Computed values

Calculations on a Cu-on-In substitution (Cu_In) in c-In2O3 (S6 site of the In sublattice, net charge +2, 1x10^20 defects per cm^3, ignoring scattering by free electrons and holes) with PBEsol (partly with r²SCAN force constants) + T-matrix and Boltzmann transport (remark: the same calculation in r2SCAN missed its lab check on dopants that give free carriers; the defect's scattering is probably a little low; sensitive to a small gap between the defect's levels) yield a mean phonon-defect scattering rate from the force-constant change alone (0.5 THz) of 0.067 ns⁻¹, a mean phonon-defect scattering rate from the force-constant change alone (1 THz) of 0.83 ns⁻¹, a mean phonon-defect scattering rate from the force-constant change alone (1.5 THz) of 3.1 ns⁻¹, a mean phonon-defect scattering rate from the force-constant change alone (2 THz) of 7.9 ns⁻¹, a mean phonon-defect scattering rate from the force-constant change alone (3 THz) of 42 ns⁻¹ and a mean phonon-defect scattering rate from the force-constant change alone (4 THz) of 63 ns⁻¹.
Calculations on a Zn atom (bonded to 4 O; 2.91 Å from the defect) at interstitial H (charge +1; as a hydroxyl; nearest metals Zn at 2.4 Å, In at 2.5 Å, In at 2.8 Å, Ga at 2.9 Å and Zn at 2.9 Å) in amorphous In-Ga-Zn oxide (In:Ga:Zn = 1:3:2) with HSE06 on r²SCAN geometries (remark: such values missed their lab check; a learned potential made the glass) yield a quadrupole coupling C_Q of ⁶⁷Zn of 19.3 MHz.
Calculations on one Fe atom on free-standing pristine monolayer 1H-MoS2 (where it lands, in a periodic sheet of 81 atoms) with r²SCAN+rVV10 yield a highest filled level relative to the vacuum (on the atom's side) of -5.04 eV and a lowest empty level relative to the vacuum (on the atom's side) of -4.15 eV.
With rev-vdW-DF2, we obtain for the reaction MoO(OH)F2* → MoOF2* + OH* on Mo(110) (remark: this method puts whole depositions too far uphill) a reaction energy (each species adsorbed separately) of -0.26 eV.
With PBE0-D3(BJ) on r²SCAN+rVV10 geometries, we obtain for the reaction Si-F + HCl → Si-Cl + HF of one molecule with one Si-F bond in fluorine-doped silicate glass (SiOF) with 7 at% F (Si36F8O68 supercell) (one 1.58 Å bond taken as typical, bond lengths at the attacked Si: 1.58 Å to F and 1.60, 1.60, 1.63 Å to O, outgoing F attached to 1 Si) (remark: the same calculation in r2SCAN+rVV10 missed its lab check on reaction energies; the glass is a bond-switching model) a reaction energy (from the free gas and the empty glass, with the by-product removed to the gas, negative if favourable) of 0.49 eV.
With transition-state theory on RPBE with PBEsol's prefactor, we obtain for a Ru self-adatom on Ru(0001) with 25 at.% Pb in the outermost layer (remark: not checked against measurements; the adatom is metastable, as it's lower once it enters or rearranges the surface; the added element's arrangement is assumed) a rate per path of hopping in the easiest direction (25 °C) of 2.4e-07 s⁻¹, a rate per path of hopping in the easiest direction (100 °C) of 0.0017 s⁻¹, a rate per path of hopping in the easiest direction (250 °C) of 45 s⁻¹ and a rate per path of hopping in the easiest direction (400 °C) of 12000 s⁻¹.
Calculations on a free-standing (101) film of 8 cation layers cut from polar orthorhombic (Pca21) ZrO2 (polar axis c, with 3 × (O added as a peroxide) on each face per 37 Å² cell) with r²SCAN+rVV10 (remark: not checked against measurements) yield a mean bond length of peroxide O bound to 3 cations (at the polarization's negative face) of 2.19 Å and a mean Bader charge of peroxide O bound to 3 cations (at the polarization's negative face) of -0.78 e.
Calculations on a surface Ir atom (bonded to 9 Ir, and to O of the adsorbate; 1.2 Å below the adsorbate-free surface's top heavy atom; one of 2 alike) beside reacted Si(OEt)4 (split into C6H15O3Si (on Ir and O) and C2H5O (on Ir)) on Ir(111) surface with a 1/4 ML (2×2) oxygen overlayer in fcc hollow sites (θ = 0.98 nm⁻²) with PBEsol ΔSCF on r²SCAN+rVV10 geometries (remark: its lab check passed, but had no case like this; other products may be lower) yield a core-level Ir 4f7/2 binding energy (from the Fermi level, calibrated to one measured line) of 60.69 eV and a core-level Ir 4f7/2 binding-energy shift (relative to the substrate's own line) of -0.12 eV.